{"formula": "amorphous SiO2 surface at a coverage of 4.1 OH per nm²", "case": "O atom (in ClH2OSi; bonded to H and Si; donating an H bond to O) of the adsorbed product of the step O-SiHCl2* + H2O → O-SiHCl(OH)* + HCl (earlier: SiHCl3 binds at O-H and loses Cl as HCl), adsorbate coverage of 0.69 per nm²", "xc": "r²SCAN+rVV10", "remark": "one small patch, and a learned potential made the glass; the surface is metastable, as it has a lower form; the product may have lower forms", "bonded O–H distance [Å]": 0.98, "bonded O–Si distance [Å]": 1.61, "H···O hydrogen-bond length (as donor) [Å]": 1.83, "vertical position with respect to the top non-H surface atom prior to adsorption [Å]": 1.0}
{"formula": "Ru(0001), with a quarter layer of O in hcp hollows (2×2)", "case": "Cl atom (in ClP; bonded to P) of reacted PCl3 (split into ClP (on O and Ru) and 2 × Cl (on Ru)), coverage 0.99 per nm²", "xc": "r²SCAN ΔSCF on r²SCAN+rVV10 geometries", "remark": "its lab check passed, but had no case like this; other products may be lower", "Cl 2p3/2 binding energy (referenced to the Fermi level, calibrated to one measured line) [eV]": 198.57}
{"formula": "bare (100)-oriented silicon surface with asymmetric dimers in a primitive (2×2) pattern", "case": "C atom (bonded to O and Co; one of 2 alike) of intact adsorbed Co(CO)3(NO), adsorbate coverage of 0.85 per nm²", "xc": "r²SCAN+rVV10", "bonded C–O distance [Å]": 1.15, "bonded C–Co distance [Å]": 1.75, "vertical position with respect to the top non-H surface atom prior to adsorption [Å]": 2.2}
{"formula": "(301)-oriented Rh surface", "sg": "Fm-3m", "case": "non-reconstructed, misoriented from the (100) plane", "xc": "r²SCAN+rVV10 on rescaled PBEsol geometries", "remark": "not checked against measurements", "surface energy γ [J m-2]": 3.18}
{"formula": "CF3 adsorbed on the bare (111) facet of Cu", "case": "adsorbed without dissociation, 1.14/nm²", "xc": "vdW-DF2", "shortest C_ads–Cu_surf bond distance [Å]": 2.03}
{"formula": "In-Ga-Zn oxide (amorphous, 1:1:2 metal atomic ratio)", "case": "O atom (bonded to 1 In, 1 Ga and 2 Zn; 3.23 Å from the defect) at an O vacancy (charge +2; the missing O was bonded to 1 In, 1 Ga and 2 Zn; nearest metals Zn at 2.4 Å, Zn at 2.4 Å, Ga at 2.6 Å, Zn at 3.3 Å and Ga at 3.4 Å)", "xc": "HSE06 on r²SCAN geometries", "remark": "such values missed their lab check; a learned potential made the glass; includes a lasting rearrangement of the glass", "¹⁷O quadrupole coupling C_Q (eQV_zz/h) [MHz]": 3.18}
{"formula": "gaseous InMe(NH3)", "case": "name: ammine(methyl)indium", "xc": "binary-encounter-Bethe (BEB) theory on Hartree-Fock orbitals with an ωB97M-V threshold", "remark": "not checked against measurements", "σ_ion (total, electron impact, 8 eV) [Å²]": 0.505, "σ_ion (total, electron impact, 10 eV) [Å²]": 1.33, "σ_ion (total, electron impact, 12 eV) [Å²]": 2.13, "σ_ion (total, electron impact, 15 eV) [Å²]": 3.44, "σ_ion (total, electron impact, 20 eV) [Å²]": 5.62, "σ_ion (total, electron impact, 30 eV) [Å²]": 8.51}
{"formula": "unsupported (111) nanosheet comprising 8 cationic layers of orthorhombic Pca21-HfO2", "case": "polar c axis, F⁻ adsorption on the positive face and F-for-O substitution on the negative face, 1 of each per 45 Å² surface cell", "xc": "r²SCAN+rVV10", "remark": "not checked against measurements", "average bond length of 4-fold coordinated O at the negative polar surface [Å]": 2.17, "mean Bader charge on O atoms coordinated to 4 cations on the negatively poled surface [e]": -1.33}